According to one-shot HSE06 on r2SCAN+rVV10 orbitals and geometries, an unsupported 6-cation-layer Hf₀.₅Zr₀.₅O₂ (111) slab cleaved from the monoclinic P21/c phase (Hf and Zr in alternate planes, bare, doped with 2 Y for Hf and 1 O vacancy per 49 Å² cell, dopants in the second cation layer) (remark: the same calculation in r2SCAN+rVV10 missed its lab check) has a ΔE_seg of Y from the middle of the slab (favorable if < 0) of -0.599 eV per Y.